Q: What does SOGGA give for CdZn4Se4Te (11-20) (R3m, rhombohedral) (film thickness 8.2 Å)?
A: The calculated band-gap energy is 1.56 eV.

Task: estimate the HSE06 hybrid DFT result for a (10-10)-oriented slab of Y3NiIn5 (about 13 Å thick, orientation given in the ordered crystal's axes, with gallium in place of the outermost indium).
Answer: workfunction 3.60 eV

Q: What does HSE06 hybrid DFT give for the neutral point defect Rb_i in Rb2PdCl3I (Amm2, orthorhombic) (28-atom supercell, referenced to the pure elements) (remark: doubtful: it includes the strain energy of another functional's geometry)?
A: The defect formation energy is -1.15 eV.

Q: What does GGA-PBEsol give for WCo2Al (P4/mmm, tetragonal)?
A: The ΔEf is -0.32 eV atom⁻¹.

Task: estimate the HSE06 hybrid DFT result for Ti6PdIn (Pm-3, cubic).
Answer: N(E) within ~0.4 eV of EF 0.710 states/eV per atom

Q: What does OFR2 give for the point defect Ga_Cu in copper (Cu) (site fraction 1/27)?
A: The N(E) within ~0.4 eV of EF is 0.284 states/eV per atom.

Q: What does TPSSh give for the point defect Si_C in β-cadmium oxalate (doped with 12.5% silicon)?
A: The calculated largest eigenvalue gap in the neighborhood of the Fermi level is 3.910 eV and the calculated HOMO-LUMO gap is 3.910 eV.

Q: What does SCAN give for RaAlSiH (P3m1, trigonal)?
A: The threshold energy for strong absorption (10 per micrometer) is 1.562 eV, the power reflection coefficient at 589 nm is 42.26 %, the refractive index at a wavelength of 589 nm is 4.340, the extinction coefficient at 589 nm is 1.244, the refractive index at a wavelength of 193 nm is 0.954 and the extinction coefficient at 193 nm is 1.719.

Q: What does HSE06 hybrid DFT give for Zr2SbP (11-20) (P6_3/mmc, hexagonal) (film thickness 5.7 Å) (remark: doubtful: it includes the strain energy of another functional's geometry)?
A: The specific surface energy is 1.56 J/m2.

Task: estimate the GGA-PBEsol result for a (110)-oriented slab of TiRuIrAl (~11 Å thick, outermost Al replaced by In).
Answer: N(E) within ~0.2 eV of EF 0.547 states/eV per atom

Task: estimate the TM result for the point defect Ge_C (next to 3 Mo and 1 Ta) in TaMoSiC3 (P3m1, trigonal) (site fraction 1/12) (remark: doubtful: the average over energy may be far from the value at the Fermi level itself, and can even change the other way).
Answer: N(E) within ~0.4 eV of EF 0.325 states/eV per atom

Task: estimate the GGA-PBEsol result for CsPbCl2Br (P4/mbm).
Answer: V/N 35.6 Å^3/atom